Simulation summary

## a-SiO2 (4.1 OH/nm²), C atom (in C4H11O2Si; bonded to 2 H, C and Si) of the adsorbed product of the step O-Si(nPr)(OMe)2* + H2O → O-Si(nPr)(OH)(OMe)* + MeOH (earlier: Si(nPr)(OMe)3 binds at O-H and loses OMe as MeOH), at a coverage of 0.69/nm²
r²SCAN on r²SCAN+rVV10 geometries results
remark: one small patch, and a learned potential made the glass; the surface is metastable, as it has a lower form; the product may have lower forms
Bader charge of C (ground state): -0.63 e
Bader charge of C (with the core hole, counting its charge): -1.41 e
adsorbate's gain of Bader electrons with the core hole (which overstates the charge transfer): 0.08

## clean monoclinic HfO2(-111) surface, C atom (bonded to 2 F and 2 C; one of 4 alike) of intact adsorbed octafluorocyclobutane, at a coverage of 0.76/nm²
r²SCAN on r²SCAN+rVV10 geometries results
Bader charge of C (ground state): 1.32 e
Bader charge of C (with the core hole, counting its charge): 0.41 e
adsorbate's gain of Bader electrons with the core hole (which overstates the charge transfer): 0.08
range of the initial-state C 1s shifts over the like atoms (highest less lowest): 0.23 eV

## 0.25 ML O(hcp)/Ru(0001)-(2×2), C atom (bonded to 3 C and Ru; one of 2 alike) of intact adsorbed Ru(EtCp)2, at a coverage of 0.99/nm²
r²SCAN on r²SCAN+rVV10 geometries results
remark: the hole is probably overscreened in this small cell
Bader charge of C (with the core hole, counting its charge): -1.18 e
adsorbate's gain of Bader electrons with the core hole (which overstates the charge transfer): 0.45

## bare Si(100), with buckled dimers (p(2×2)), C atom (bonded to 3 H and Si; one of 3 alike) of intact adsorbed SiMe3(OH), coverage 0.85 per nm²
r²SCAN on r²SCAN+rVV10 geometries results
remark: at best metastable, as a reacted form is lower
Bader charge of C (ground state): -0.81 e
Bader charge of C (with the core hole, counting its charge): -1.46 e
adsorbate's gain of Bader electrons with the core hole (which overstates the charge transfer): 0.13
range of the initial-state C 1s shifts over the like atoms (highest less lowest): 0.36 eV